Computed values

formula, symmetry, functional, E_f [eV per atom]
In6NaSb6, R-3m, r²SCAN+rVV10, -0.21
CdY7F23, Pm, DFT (r2SCAN), -4.25
Sc7IrMo8O32, C2/m, hybrid DFT (HSE06), -2.46
Ga2N, R3m, DFT (r2SCAN), -0.35